When Al1 S1 Si1 in #166 (under an applied pressure of 2 GPa) is calculated with PBE0, the computed smallest direct gap is 3.061 eV.